DFT results

H interstitial at SiO2/polar GaN interfaces, 1.6 Å into the amorphous SiO2 from interface 1, the Ga face, (0001), of GaN against SiO2, bonded to 1 O at charge +1, bonded to 1 Ga at charge -1
functional: HSE06
remark: one site in one model; a metastable level; the H stays a proton, with its electrons on the stack's own atoms; this method missed its lab check
+1/0 CTL relative to the GaN VBM: 3.04 eV
thermodynamic transition level (+1/0), energy below the conduction band edge of GaN: 0.17 eV
thermodynamic transition level ε(+1/0) relative to the valence band maximum of amorphous SiO2: 4.09 eV
CTL (+1/0) depth below the a-SiO2 CBM: 3.38 eV
0/-1 CTL relative to the GaN VBM: 1.91 eV
thermodynamic transition level (0/-1), energy below the conduction band edge of GaN: 1.30 eV